Simulation summary

1. Zr₆SeS₃ (No. 38): OFR2 (remark: doubtful: it includes the strain energy of another functional's geometry) energy of mixing from Zr3Se2 and Zr3S2 in the I4/mmm structure 11.13 meV/atom
2. Zr₆Se₃S (No. 38): r²SCAN+rVV10 (remark: doubtful: it includes the strain energy of another functional's geometry) energy of mixing from Zr3Se2 and Zr3S2 in the I4/mmm structure 9.041 meV/atom